Ir(CH2CHCH2)(CO)3* → Ir(CH2CHCH)(CO)3* + H* on Ir(111) already carrying 7.4 × 10¹⁴ O adatoms/cm², 1.61 nm² cell by harmonic transition-state theory on RPBE//rev-vdW-DF2 (remark: a ligand is bound by another atom than usual; an adsorbed state may be short-lived; the barrier may be far too high, as the path may not begin at the reactant's lowest pose; may be too fast, as any rise to the separated fragments isn't counted) -> log10 of the forward rate constant in s⁻¹ (200 °C) -2.1, log10 of the forward rate constant in s⁻¹ (300 °C) 0.6, log10 of the forward rate constant in s⁻¹ (400 °C) 2.5
reaction AlH2(acac)* → AlH(acac)* + H* on Al/Cu-terminated η2-CuAl(001) (axes b < c < a), acac: acetylacetonate by harmonic transition-state theory on r2SCAN+rVV10//rev-vdW-DF2 (remark: the same calculation in rev-vdW-DF2 missed its lab check on barriers) -> log10 of the forward rate constant in s⁻¹ (200 °C) 6.5, log10 of the forward rate constant in s⁻¹ (300 °C) 7.7, log10 of the forward rate constant in s⁻¹ (400 °C) 8.6, log10 of the backward rate constant in s⁻¹ (300 °C, per site at unit coverages) 8.3, log10 of the reaction probability per collision from the gas (300 °C) 0.0